First-principles data

We ran r2SCAN on interstitial Zr at the perfect screw dislocation in Si (space group Fd-3m) (Burgers vector 1/2⟨110⟩, line along ⟨110⟩, core structure: glide set, reconstructed with a double period, one defect per 15.4 Å of line) and found that its shortest interatomic distance from Zr in the bulk crystal (charge state +1) is 2.52 Å, its Lowdin charge of Zr, bulk defect in charge state +1 is 0.15 e and its Hirshfeld moment on the Zr atom in the bulk crystal (q = +1) is 0.88 Bohr magnetons.